Calculated properties

| Crystal | Symmetry | Case | Functional | Result | observed |
|---|---|---|---|---|---|
| AgCuIn2Te2Se2 | C2 | - | hybrid DFT (HSE06) | computed band gap 0.78 eV | - |
| CoCe₃C₄ | Immm | - | DFT (r2SCAN) | formation energy -0.18 eV per atom | - |
| TaYB₄ | P6/mmm | - | Eliashberg theory (on r2SCAN's linear response, with PBEsol's spin-orbit correction) | Sommerfeld coefficient γ in r2SCAN, with any correction for spin-orbit coupling 2.48 mJ/(mol K²); superconducting temperature by anisotropic Eliashberg theory in r2SCAN, with any correction for spin-orbit coupling 0.0 K; electron-phonon coupling λ 0.21; superconducting temperature by isotropic Eliashberg theory in r2SCAN, with any correction for spin-orbit coupling 0.0 K; product of λ and the phonons' mean square energy in r2SCAN, with any correction for spin-orbit coupling 669 meV²; logarithmic mean energy of the phonons that couple 39.5 meV | - |
| GaTi₂N MAX phase | - | - | phonons alone in r2SCAN, at 300 K | mean free path of electrons at 300 K in r2SCAN, with any correction for spin-orbit coupling 7.7 nm; phonon-limited resistivity at 300 K in r2SCAN, with any correction for spin-orbit coupling 21.93 μΩ cm | - |
| In₂MnNiO₆ | P2₁/c | - | r2SCAN+U, with PBEsol+U's ε∞ | static dielectric constant 24.3 | - |
| Ta₂Hf₂C₃ | R-3m | - | DFT (LDA) | shear modulus 180 GPa; Young's modulus 441 GPa | - |
| SnNi₄As₃ | Imm2 | - | DFT (r2SCAN) | volume 14.7 Å³ per atom | - |
| Cr3Si-type HgTi₃ | - | (100) surface | DFT (r2SCAN) | surface energy 1.92 J/m² | - |
| Ga₃RhSc | Pnma | (102) surface | DFT (r2SCAN) | surface energy 1.29 J/m² | - |
| Ti4NiBi2 | I4/mcm | - | DFT (r2SCAN) | formation energy -0.34 eV per atom | - |
| beta-MoFeO₄ | - | - | r2SCAN+U+rVV10 | volume 13.6 Å³ per atom | - |
| Sn₂Rh₂Sc | P4/nmm | - | DFT (r2SCAN) | spin polarisation of the current, negative for the minority spin 0.00 %; lowest plasma frequency of any direction 3.41 eV; highest plasma frequency of any direction 4.09 eV; resistivity times mean free path 15.3 10⁻¹⁶ Ω m²; resistivity times mean free path, along the best axis 13.7 10⁻¹⁶ Ω m²; resistivity times mean free path, along the worst axis 19.9 10⁻¹⁶ Ω m² | - |
| TlSc₂P | R-3m | - | DFT (r2SCAN) | free path beyond which half of the heat is carried at 300 K by the Boltzmann equation in r2SCAN 79.3 nm; share of the heat-carrying phonons' scattering that is by four-phonon collisions at 300 K by the Boltzmann equation in r2SCAN 15.9 % | - |
| Cu3TaTe4 | P-43m | - | hybrid DFT (HSE06) | volume 27.4 Å³ per atom | - |
| Cu₄RbSe₃ | P4/mmm | - | DFT (PBEsol) | shear modulus 17 GPa; Young's modulus 46 GPa | - |
| BiSr₄AsO | I4mm | (101) surface | r2SCAN+rVV10 | surface energy 0.75 J/m² | - |
| Hg₃Dy₂ | I4/mmm | - | linear response in r2SCAN | electron-phonon coupling λ 0.44 | - |
| IrCa₂Sr | Pnma | spin-orbit: if heavy | Ziman's formula (on r2SCAN's electron-phonon coupling, with PBEsol's spin-orbit correction) | rise of the phonon-limited resistivity with temperature at 300 K in r2SCAN, with any correction for spin-orbit coupling 0.344 % per K | - |
| InMgLiO₃ | Imm2 | - | BSE on r2SCAN | linear dichroism of the O K edge 2.58 Mb; depth of the O K edge's first peak under the conduction band by the Bethe-Salpeter equation -0.4 eV | - |
| BaC4O4 | I4/mcm | - | BSE on r2SCAN | linear dichroism of the C K edge 8.60 Mb; depth of the C K edge's first peak under the conduction band by the Bethe-Salpeter equation 4.3 eV | - |
| SnMgLi₂S₄ | I-4 | - | DFT (r2SCAN) | volume 22.3 Å³ per atom | - |
| Sc4GeS2 | Cmcm | - | DFT (r2SCAN) | density 3.87 g/cm³; energy above competing phases 27 meV/atom; cohesive energy 5.24 eV/atom; states at Fermi level 0.65 per eV per atom | - |
| W₂ZrO₈ | P2₁3 | - | r2SCANh | computed least direct gap 5.12 eV; density 5.02 g/cm³; energy above competing phases 45 meV/atom | band gap 4.0 eV (powder), density 5210 kg/m³ (cubic) |
| Ru₂CaSiC | Cmcm | - | DFT (r2SCAN) | density 6.21 g/cm³; energy above competing phases 4 meV/atom; cohesive energy 5.85 eV/atom; states at Fermi level 0.66 per eV per atom | - |
| CuB4O7 | Cmcm | - | r2SCAN+U | largest atomic moment 0.75 μB; magnetisation 0.00 T; lead of parallel spins over the best other order -7 meV per magnetic atom | - |
| PbS₂ | P-3m1 | - | strained cells' levels (r2SCAN, without spin-orbit coupling) | electrons' deformation potential 1.9 eV | - |
| Ga₄CaO₇ | C2/c | temperature: 300, mass of: Ca, mass: 87.6 | Boltzmann equation in r2SCAN, with Ca's mass set to 87.6 | share of the lattice thermal conductivity that is tunnelling between modes at 300 K by the Boltzmann equation in r2SCAN, with one element's mass changed 6.63 %; share of the heat-carrying phonons' scattering that is by four-phonon collisions at 300 K by the Boltzmann equation in r2SCAN, with one element's mass changed 8.4 %; free path beyond which half of the heat is carried at 300 K by the Boltzmann equation in r2SCAN, with one element's mass changed 40.9 nm; lattice thermal conductivity along a at 300 K by the Boltzmann equation in r2SCAN, with one element's mass changed 5.56 W/(m K); lattice thermal conductivity along b at 300 K by the Boltzmann equation in r2SCAN, with one element's mass changed 5.34 W/(m K); lattice thermal conductivity along c at 300 K by the Boltzmann equation in r2SCAN, with one element's mass changed 8.04 W/(m K) | - |
| ZnHg₂Te₃ | Cc | - | Boltzmann equation in r2SCAN+rVV10 | share of the lattice thermal conductivity that is tunnelling between modes at 300 K by the Boltzmann equation in r2SCAN 16.24 %; ratio of the best direction's lattice thermal conductivity to the worst's at 300 K by the Boltzmann equation in r2SCAN 1.33; lattice thermal conductivity in its worst direction at 300 K by the Boltzmann equation in r2SCAN 0.51 W/(m K); mean width of the phonons, as a share of their frequency, at 300 K by the Boltzmann equation in r2SCAN 6.25 %; mean lattice thermal conductivity at 300 K by the Boltzmann equation in r2SCAN 0.61 W/(m K) | - |
| PdLaO₃ | Pnma | - | isotropic Eliashberg theory in r2SCAN | superconducting temperature by isotropic Eliashberg theory in r2SCAN, with any correction for spin-orbit coupling 9.0 K | - |
| Al₂Cu₂TeSe₃ | C2 | - | DFT (r2SCAN) | formation energy -0.66 eV per atom | - |
| zincblende InAs | F-43m | - | DFT (r2SCAN) | electron-phonon coupling λ with 0.1 electrons per atom in r2SCAN 0.47; logarithmic mean energy of the phonons that couple with 0.1 electrons per atom in r2SCAN 7.4 meV; superconducting temperature by anisotropic theory with 0.1 electrons per atom in r2SCAN 0.7 K; superconducting temperature with 0.1 electrons per atom in r2SCAN 0.6 K | - |
| Zr₄C₂O | C2/m | - | linear response in r2SCAN | electron-phonon coupling λ 0.35 | - |